| compound | symmetry | case | method | ionization energy [eV] |
|---|---|---|---|---|
| trigonal Mg₃Si₂Se₆ | No. 163 | (0001) facet | r2SCAN+rVV10 | 5.0 |